{"compound": "aqueous cleavage of the Si-N bond of SiF3-N(SiH3)2 (a cluster model of silicon nitride) by HO2⁻ (keeping its O-O bond)", "system": "3 further explicit waters, etchant at 1 mol/L, associative path", "method": "r²SCAN-D4/SMD//B3LYP-D4", "remark": "this method missed its lab check; no saddle was found, so a constrained structure stands in for it; in ωB97M-V/SMD it lies below a neighboring minimum, so is no barrier from that side", "Gibbs energy of the first transition state relative to the separated reactants (Si-O forms, 25 °C) [kJ/mol]": 17.8}
{"compound": "the aqueous oxidation of the Ge-H bond of Ge(SiH3)F2-H (a cluster model of SiGe) by peracetic acid", "system": "3 further explicit waters, etchant at 1 mol/L, multistep oxidation", "method": "r²SCAN-D4/SMD//B3LYP-D4", "remark": "this method missed its lab check; in ωB97M-V/SMD it lies below a neighboring minimum, so is no barrier from that side", "Gibbs energy of the first transition state relative to the separated reactants (Ge-O forms and H transfer, 25 °C) [kJ/mol]": 18.2}
{"compound": "aqueous cleavage of the Si-O bond of Si(CH3)3-OSi(OH)3 (a cluster model of a silylated oxide or low-k film) by HF", "system": "3 further explicit waters, etchant at 1 mol/L, associative path", "method": "PBE0-D3(BJ)/SMD//B3LYP-D4", "remark": "this method missed its lab check; in ωB97M-V/SMD it lies below a neighboring minimum, so is no barrier from that side", "Gibbs energy of the first transition state relative to the separated reactants (Si-F forms and 2 H transfers, 25 °C) [kJ/mol]": 105.8, "Gibbs energy of the second transition state relative to the separated reactants (Si-O breaks and 2 H transfers, 25 °C) [kJ/mol]": 106.6}
{"compound": "SiHF-Si bond cleavage on model Si(100) (edge of a Si10 cage, H caps, etchant: F⁻, solvent: water)", "system": "3 further explicit waters, etchant at 1 mol/L, associative path", "method": "ωB97M-V/C-PCM//B3LYP-D4", "remark": "this method missed its lab check; no saddle was found, so a constrained structure stands in for it; in ωB97M-V/SMD it lies below a neighboring minimum, so is no barrier from that side", "Gibbs energy of the first transition state relative to the separated reactants (Si-F forms, 25 °C) [kJ/mol]": 41.0}